Calculated properties

hafnium oxide (HfO2) (Pca2_1, no. 29), Gd-on-Hf substitution by r2SCAN with HSE06 band edges + a polaron self-interaction correction (remark: a charge may not be stable; such peaks were too low in GaN; this method missed its lab check on levels) → luminescence band maximum for radiative capture of an electron by the defect with charge 0 4.10 eV
ordered Hf0.5Zr0.5O2 (P2_1, no. 4), interstitial Zn atom, ordered alloy by r2SCAN with HSE06 band edges (remark: a lower state may be missing; such peaks were too low in GaN) → E_em (radiative h⁺ capture, initial charge 0) 2.78 eV
3C-SiC, interstitial Co atom by r2SCAN with HSE06 band edges (remark: a lower state may be missing; such peaks were too low in GaN) → E_em (radiative h⁺ capture, initial charge 0) 1.06 eV
monoclinic ZrO2, interstitial Mn atom by r2SCAN with HSE06 band edges (remark: a lower state may be missing; such peaks were too low in GaN) → luminescence band maximum for radiative capture of an electron by the defect with charge +3 1.92 eV
2H-MoTe2, interstitial C atom by r2SCAN+rVV10 with HSE06 band edges (remark: a lower state may be missing; a charge may not be stable; such peaks were too low in GaN) → luminescence band maximum for radiative capture of an electron by the defect with charge +1 0.55 eV
β-Si3N4 (P6_3/m, no. 176), interstitial Cr atom by r2SCAN with HSE06 band edges (remark: a lower state may be missing; such peaks were too low in GaN) → luminescence band maximum for radiative capture of an electron by the defect with charge +2 3.09 eV
greenockite (CdS), interstitial C atom by r2SCAN+rVV10 with HSE06 band edges (remark: a lower state may be missing; such peaks were too low in GaN) → E_em (radiative h⁺ capture, initial charge 0) 0.88 eV
magnesium oxide (MgO), interstitial Ag atom by r2SCAN with HSE06 band edges (remark: a lower state may be missing; an unsure finite-size correction; such peaks were too low in GaN) → luminescence band maximum for radiative capture of an electron by the defect with charge +2 4.25 eV
monoclinic Ga2O3, interstitial Ti atom by r2SCAN with HSE06 band edges (remark: a lower state may be missing; an unsure finite-size correction; such peaks were too low in GaN) → E_em (radiative h⁺ capture, initial charge +3) 1.69 eV
bixbyite In2O3 (Ia-3), interstitial Cl by r2SCAN with HSE06 band edges (remark: a lower state may be missing; a charge may not be stable; such peaks were too low in GaN) → E_em (radiative h⁺ capture, initial charge -1) 1.14 eV
aluminum nitride (AlN), P-on-N substitution by r2SCAN with HSE06 band edges (remark: such peaks were too low in GaN) → luminescence band maximum for radiative capture of an electron by the defect with charge +1 3.75 eV
BN (F-43m, no. 216), interstitial Ru atom by r2SCAN with HSE06 band edges (remark: a lower state may be missing; an unsure finite-size correction; a charge may not be stable; such peaks were too low in GaN) → E_em (radiative h⁺ capture, initial charge +1) 2.97 eV
rhombohedral YOF (R-3m), B on O's site by r2SCAN with HSE06 band edges (remark: such peaks were too low in GaN) → E_em (radiative h⁺ capture, initial charge +1) 2.75 eV
3R-MoS2 (R3m, no. 160), interstitial Ru atom by r2SCAN+rVV10 with HSE06 band edges (remark: a lower state may be missing; a charge may not be stable; such peaks were too low in GaN) → luminescence band maximum for radiative capture of an electron by the defect with charge +1 0.75 eV
rhombohedral perovskite LaAlO3, interstitial Pt atom by r2SCAN with HSE06 band edges (remark: a lower state may be missing; such peaks were too low in GaN) → E_em (radiative h⁺ capture, initial charge 0) 1.19 eV
rhombohedral AlF3, interstitial Ru atom by r2SCAN with HSE06 band edges (remark: a lower state may be missing; an unsure finite-size correction; the guest may have taken a host atom's site; such peaks were too low in GaN) → luminescence band maximum for radiative capture of an electron by the defect with charge +3 5.66 eV
cubic diamond (C), K substitutional by r2SCAN with HSE06 band edges (remark: such peaks were too low in GaN) → luminescence band maximum for radiative capture of an electron by the defect with charge +1 2.82 eV
hexagonal CdSe, Sn-on-Se substitution by r2SCAN+rVV10 with HSE06 band edges (remark: such peaks were too low in GaN) → E_em (radiative h⁺ capture, initial charge 0) 0.62 eV
rutile TiO2 (P4_2/mnm, no. 136), Pb-on-Ti substitution by r2SCAN with HSE06 band edges (remark: such peaks were too low in GaN) → E_em (radiative h⁺ capture, initial charge -2) 1.75 eV
GeSi3 (P-4m2), interstitial Zn, an ordered alloy by r2SCAN with HSE06 band edges (remark: a lower state may be missing; such peaks were too low in GaN; this method missed its lab check on levels) → E_em (radiative h⁺ capture, initial charge 0) 0.43 eV
tungstenite (WS2) (P6_3/mmc, no. 194), Mn-on-W substitution by r2SCAN+rVV10 with HSE06 band edges (remark: such peaks were too low in GaN; this method missed its lab check on levels) → E_em (radiative h⁺ capture, initial charge -1) 0.83 eV
sinoite (Si2ON2), vanadium-on-Si substitution by r2SCAN with HSE06 band edges (remark: such peaks were too low in GaN; this method missed its lab check on levels) → E_em (radiative h⁺ capture, initial charge -1) 2.78 eV
cristobalite-like GeSe2 (I-42d, no. 122), Fe-on-Ge substitution by r2SCAN+rVV10 with HSE06 band edges (remark: such peaks were too low in GaN; this method missed its lab check on levels) → luminescence band maximum for radiative capture of an electron by the defect with charge 0 1.47 eV
Cu2O (Pn-3m), P on O's site by r2SCAN with HSE06 band edges (remark: such peaks were too low in GaN; this method missed its lab check on levels) → E_em (radiative h⁺ capture, initial charge -1) 1.02 eV